DFT results

LaAu (space group Cmcm, no. 63), at 1 GPa
functional: PBEsol
lowest zone-centre optic mode frequency (negative when imaginary): 60.38 cm^-1

lanthanum oxyselenide (La2O2Se) (space group P-3m1, no. 164), +1% (10-10) biaxial strain, out-of-plane dimension fixed
functional: PBEsol
lowest zone-centre optic mode frequency (negative when imaginary): 100.8 cm^-1
average electronic part of the relative permittivity: 5.713
orientationally averaged refractive index in the long-wavelength limit: 2.390

Hf3N4 (space group Fd-3m)
functional: r²SCAN
lowest zone-centre optic mode frequency (negative when imaginary): 64.51 cm^-1

BaNa2S2 (space group P-3m1)
functional: PET-OMAD-S+D3(BJ) (machine-learned potential)
lowest zone-centre optic mode frequency (negative when imaginary): 111.1 cm^-1

AgAu2 (space group Immm, no. 71), under biaxial strain of -1.5% in the (001) plane
functional: LDA
lowest zone-centre optic mode frequency (negative when imaginary): 73.96 cm^-1

LaSc2BiO6 (space group R32, no. 155)
functional: SevenNet-0 (machine-learned potential)
lowest zone-centre optic mode frequency (negative when imaginary): -128.2 cm^-1

MgZr (space group P-6m2, no. 187)
functional: r²SCAN
lowest zone-centre optic mode frequency (negative when imaginary): 111.1 cm^-1

GeHf5N8 (space group I-4, no. 82)
functional: PET-MAD-S 1.6 (machine-learned potential)
lowest zone-centre optic mode frequency (negative when imaginary): -58.54 cm^-1